First-principles data

formula  method  remark  result  observed
Ti₃AlC(100) (Pm3̄m)/ZnSe(110) (F4̄3m) interface  r²SCAN+rVV10 with HSE06 band edges  this method failed a lab check: a barrier's change between two metals on one substrate  Schottky barrier height for electrons 0.17 eV; Schottky barrier height for holes 2.17 eV  -
GaN(0001̄)–RuB₂ interface  r²SCAN with HSE06 band edges  this method failed its lab check  Schottky barrier height for electrons 0.29 eV; Schottky barrier height for holes 2.86 eV  -
anatase-structured TiO₂(001) covered by Ag(111)  r²SCAN+rVV10 with HSE06 band edges  -  Schottky barrier height for electrons 0.14 eV  Ag on TiO2: Schottky barrier for electrons = 0.9 eV (film, approximate, after annealing at 250 C in air, I-V)
Si(111)–Y₃Si₅ interface, with W segregated at the interface  r²SCAN with HSE06 band edges  this method failed its lab check  Schottky barrier height for electrons 0.39 eV; Schottky barrier height for holes 0.73 eV  -